DFT results

1. freestanding (-111)-oriented monoclinic ZrO2 (P21/c) thin film with a thickness of 5 cation layers, surface substitution 3 O → 2 N, coverage 1 per 44 Å² on each side: r²SCAN+rVV10 (remark: not checked against measurements) surface formation energy (mean of both faces, relative to the crystal and free NH3 and H2O at 0 K) 3.3 J m-2, relative energy (references: monoclinic P21/c bulk, free NH3 and free H2O, 0 K) 921.0 meV per cation, ΔE_rxn for the bare film reacting with NH3 to release H2O, per 3 O exchanged for 2 N (negative = exothermic) 5.436 eV, absolute vacuum-level difference between the two surfaces 0.01 eV, ionisation energy change ΔIE from the bare film (bulk band-edge reference, two-face average) -0.90 eV
2. Sc-substituted wurtzite GaN (50% of all cation sites) with neighboring c-plane cation layers filled one by one, unstressed, Ga24Sc24N48 simulation cell, collective (uniform) polarization switching through a layered hexagonal intermediate structure: DFT (PBEsol) (remark: the same calculation in r2SCAN+rVV10 missed its lab check; real films switch at far lower fields) intrinsic E_c from the steepest slope of the path (forward) 14.1 MV/cm, intrinsic switching field from the maximum slope of the energy path, backward 14.1 MV/cm
3. gas-phase dissociation isoprene → CH2CHC(CH2)2 + H, parent molecule: 2-methyl-1,3-butadiene: ωB97M-V//ωB97X-D3(BJ) (remark: not checked against measurements) bond dissociation energy (BDE) at 0 K 3.82 eV
4. 5-layer MoS2 with AbA BaB AbA BaB AbA stacking, stacking listed bottom to top, anions in uppercase: DFT-LDA (remark: not checked against measurements) site-averaged electrostatic potential difference φ_2 − φ_1 (layers indexed bottom to top) 12.9 mV, site-averaged electrostatic potential difference φ_3 − φ_2 (layers indexed bottom to top) -0.2 mV, site-averaged electrostatic potential difference φ_4 − φ_3 (layers indexed bottom to top) 0.2 mV, site-averaged electrostatic potential difference φ_5 − φ_4 (layers indexed bottom to top) -12.9 mV